Simulation summary

formula, symmetry, case, method, remark, result, observed
Ca4MnO5 (calcium manganese oxide), R-3m, -, r²SCAN+U, -, largest atomic magnetic moment 4.34 Bohr magnetons; saturation magnetization 0.00 T; energy by which FM order is favored over the best competing order -4 meV per magnetic atom, -
Hf3Se, Cmcm, -, r2SCAN meta-GGA, -, mean atomic volume 19.9 Å³/atom, -
Dy-Zn-Sn compound DyZnSn, P63/mmc, -, r²SCAN+rVV10, 4f levels left out, calculated band gap 0.00 eV, -
Zn2GeSiAs4, I-4, -, r²SCAN+rVV10, -, mean atomic volume 21.8 Å³/atom, -
KAgZrS3 (potassium silver zirconium sulfide), Cmcm, -, r2SCAN meta-GGA, -, mean atomic volume 23.1 Å³/atom, -
La-In compound La7In3, Cmmm, -, r²SCAN+rVV10, -, calculated band gap 0.00 eV, -
MoSi2-type Hf2Cu, I4/mmm, (001) surface, r2SCAN meta-GGA, "on (001), nearest to Hf", "energy barrier for H2O dissociation from the molecularly adsorbed state (r²SCAN) 0.37 eV; E_TS(H2O dissociation, r²SCAN) -0.443 eV", -
Ca3MoO6, P21/c, -, r²SCAN+rVV10, -, mean atomic volume 12.6 Å³/atom, -
Be2Si2AsP3, C2, -, "an optimally tuned hybrid (PBE-based, with a spin-orbit correction)", -, "offset of the lowest direct gap above the band gap, calculated with the optimally tuned hybrid 0.12 eV", -
sodium yttrium bromide, P21/c, -, r²SCAN+rVV10, -, calculated E_g^dir 4.78 eV, -
Gd-Ga-Al compound GdGaAl, P-6m2, -, r2SCAN meta-GGA, -, shear modulus μ 54 GPa; E-modulus 129 GPa, -
BiGa35Se36 (bismuth gallium selenide), P3m1, -, HSE06+D3, -, net magnetic moment μ 0.00 μB per atom, -
zinc rhodate spinel, -, -, TASK, -, calculated band gap 1.56 eV, "band gap 2.1 eV (normal spinel, approximate; ligand-field gap)"
NiCr2O4, Imma, -, r²SCAN+U, -, heat of formation -2.03 eV per atom, NiCr2O4 (phase not stated): formation enthalpy -342 kcal/mol (298 K)
wurtzite zinc telluride(11-20) surface, P63mc, -, r²SCAN+rVV10, -, IP 5.43 eV, ZnTe (phase not stated): ionisation energy 5.76 eV (photothreshold)
Ba4Cu2O7 (barium copper oxide), Cmmm, (110) surface, r2SCAN meta-GGA, -, surface energy per unit area 0.38 J m⁻², -
GeSeS, I212121, -, r²SCAN+rVV10, -, shear modulus μ 16 GPa; E-modulus 39 GPa, -
LaAgOS, P4/nmm, -, r2SCAN meta-GGA, -, net magnetic moment μ 0.00 μB per atom, -
YCu3AgBe, R3m, -, r2SCAN meta-GGA, -, shear modulus μ 57 GPa; E-modulus 148 GPa, -
HgZn2Te3, Imm2, -, r²SCAN+rVV10, -, net magnetic moment μ 0.00 μB per atom, -
LaNi2Ga5, Immm, "(101) surface, no spin", r2SCAN meta-GGA, -, work function Φ 4.67 eV, -
Ti3GaH (titanium gallium hydride), Pm-3m, -, r2SCAN meta-GGA, -, bulk modulus 133 GPa, -
Ca-Zn-Ga compound Ca3Zn3Ga2, Cmcm, -, r2SCAN meta-GGA, -, volumetric mass density 4.28 g/cm^3; formation energy ΔE_cp relative to the most competing phases 25 meV atom⁻¹; E_coh 2.46 eV per atom; density of states at the Fermi level 0.50 per eV per atom, -
CaFe2O4-type BaGd2O4, -, -, r2SCAN meta-GGA, -, heat of formation -3.48 eV per atom, -